Computed values

Formula; Space group; System; Method; Remark; Result
monoclinic Ag6W3O8(TeO3)4; C2/c, monoclinic; Mn substituting for Te, 8f lattice site located at 0.08, 0.36, 0.04; r2SCAN with HSE06 band edges; -; "number of unpaired electrons (q = +2) 1; number of unpaired electrons (q = +1) 2; number of unpaired electrons (q = 0) 3; number of unpaired electrons (q = -1) 4; number of unpaired electrons (q = -2) 5"
rhombohedral ZnInAsTe; R3m, rhombohedral; Fe substituting for Zn; r2SCAN+rVV10 with HSE06 band edges; further charges may be stable; "number of unpaired electrons (q = +1) 5; number of unpaired electrons (q = 0) 4"
monoclinic ordered Sc0.25Al0.75N; Cm, monoclinic; N vacancy, 2a (0.3, 0, 0.29); r2SCAN with HSE06 band edges; further charges may be stable; "number of unpaired electrons (q = +3) 0.00; number of unpaired electrons (q = +2) 1; number of unpaired electrons (q = +1) 0.00; number of unpaired electrons (q = 0) 1; number of unpaired electrons (q = -1) 0.00; number of unpaired electrons (q = -2) 1"
monoclinic Zr3O3N2; Cm, monoclinic; C substituting for O, 2a (0.55, 0, 0.01); r2SCAN with HSE06 band edges; further charges may be stable; "number of unpaired electrons (q = +4) 0.00; number of unpaired electrons (q = +3) 1; number of unpaired electrons (q = +2) 0.00; number of unpaired electrons (q = -2) 0.00"
beta-antimony dioxide; -; O vacancy, 8f lattice site located at 0.19, 0.45, 0.68; r2SCAN with HSE06 band edges; -; "number of unpaired electrons (q = +2) 0.00; number of unpaired electrons (q = 0) 0.00; number of unpaired electrons (q = -1) 1; number of unpaired electrons (q = -2) 0.00"
rhombohedral Sr7Hf(BO3)6; R-3, rhombohedral; O interstitial; r2SCAN with HSE06 band edges; further charges may be stable; "number of unpaired electrons (q = 0) 0.00; number of unpaired electrons (q = -1) 1; number of unpaired electrons (q = -2) 0.00"
β-gallium monosulfide; P6_3/mmc, hexagonal; Br substituting for S; r2SCAN+rVV10 with HSE06 band edges; -; "number of unpaired electrons (q = +1) 0.00; number of unpaired electrons (q = 0) 1; number of unpaired electrons (q = -1) 0.00"
monoclinic KCu3Te2; C2/m, monoclinic; Zn substituting for Cu, Wyckoff site 4i, x = 0.09, y = 0, z = 0.41; r2SCAN with HSE06 band edges; -; "number of unpaired electrons (q = +1) 0.00; number of unpaired electrons (q = 0) 1; number of unpaired electrons (q = -1) 0.00"
orthorhombic YMgAlSe4; Imma, orthorhombic; Li substituting for Mg; r2SCAN+rVV10 with HSE06 band edges; further charges may be stable; "number of unpaired electrons (q = 0) 1; number of unpaired electrons (q = -1) 0.00"
monoclinic LiCuCO3; P2_1/c, monoclinic; Li vacancy; r2SCAN with HSE06 band edges; further charges may be stable; "number of unpaired electrons (q = 0) 1; number of unpaired electrons (q = -1) 0.00"
tetragonal CuGa2AsS2; I-4m2, tetragonal; Si substituting for Ga; r2SCAN with HSE06 band edges; -; "number of unpaired electrons (q = +1) 0.00; number of unpaired electrons (q = 0) 1"
orthorhombic SrCaZnP2; Cmc2_1, orthorhombic; C substituting for P, 4a (0, 0.17, 0.73); r2SCAN with HSE06 band edges; further charges may be stable; "number of unpaired electrons (q = 0) 1; number of unpaired electrons (q = -1) 0.00"
GaP (gallium monophosphide); -; Sn substituting for Ga; r2SCAN with HSE06 band edges; further charges may be stable; "number of unpaired electrons (q = +1) 0.00; number of unpaired electrons (q = 0) 1"
xenotime YPO4; I41/amd; C on O's site; r2SCAN with HSE06 band edges; further charges may be stable; "number of unpaired electrons (q = +4) 0.00; number of unpaired electrons (q = +2) 0.00; number of unpaired electrons (q = 0) 2; number of unpaired electrons (q = -1) 1; number of unpaired electrons (q = -2) 0.00"
monoclinic ordered CaSe0.2S0.8; C2/m, monoclinic; Mn substituting for Ca, Wyckoff site 4i, x = 0.4, y = 0, z = 0.6; r2SCAN with HSE06 band edges; -; "number of unpaired electrons (q = +2) 3; number of unpaired electrons (q = +1) 4; number of unpaired electrons (q = 0) 5"
Ba2Y(CO3)2F3; Pbcn; Zr on Y's site; r2SCAN with HSE06 band edges; -; "number of unpaired electrons (q = +1) 0.00; number of unpaired electrons (q = 0) 1; number of unpaired electrons (q = -1) 0.00; number of unpaired electrons (q = -3) 0.00"
monoclinic C8H8Cu2N8; P2_1/c, monoclinic; O substituting for N, reduced coordinates (0.06, 0.2, 0.72), position 4e; r2SCAN+rVV10 with HSE06 band edges; -; "number of unpaired electrons (q = +1) 0.00; number of unpaired electrons (q = 0) 1; number of unpaired electrons (q = -1) 0.00"
hexagonal CuSCN (cuprous thiocyanate); P6_3mc, hexagonal; N antisite on the S site; r2SCAN with HSE06 band edges; -; "number of unpaired electrons (q = 0) 1; number of unpaired electrons (q = -1) 0.00"
Zn2TaN3; Cmc21; interstitial N; r2SCAN with HSE06 band edges; -; "number of unpaired electrons (q = +2) 1; number of unpaired electrons (q = +1) 0.00; number of unpaired electrons (q = 0) 1; number of unpaired electrons (q = -1) 0.00; number of unpaired electrons (q = -3) 0.00"
monoclinic WO(P2O7); C2/m, monoclinic; Li at an interstitial site; r2SCAN+rVV10 with HSE06 band edges; further charges may be stable; "number of unpaired electrons (q = +1) 0.00; number of unpaired electrons (q = 0) 1"
Sr7GeN6; Pbcn; Ge on N's site, site 8d at 0.04 0.4 0.36; r2SCAN with HSE06 band edges; further charges may be stable; "number of unpaired electrons (q = +3) 0.00; number of unpaired electrons (q = +2) 1; number of unpaired electrons (q = 0) 1; number of unpaired electrons (q = -1) 0.00"
rhombohedral RhF3 (rhodium(III) fluoride); R-3c, rhombohedral; F vacancy; r2SCAN with HSE06 band edges; -; "number of unpaired electrons (q = +1) 0.00; number of unpaired electrons (q = 0) 1; number of unpaired electrons (q = -1) 0.00"
CsYCdSe3; Cmcm; Y on Cd's site; r2SCAN+rVV10 with HSE06 band edges; further charges may be stable; "number of unpaired electrons (q = +1) 0.00; number of unpaired electrons (q = 0) 1"
tetragonal ordered Zr0.75Ti0.25O2; I-42m, tetragonal; Ti interstitial; r2SCAN with HSE06 band edges; further charges may be stable; "number of unpaired electrons (q = +5) 1; number of unpaired electrons (q = +4) 0.00; number of unpaired electrons (q = +3) 1; number of unpaired electrons (q = +2) 0.00; number of unpaired electrons (q = +1) 1; number of unpaired electrons (q = 0) 0.00"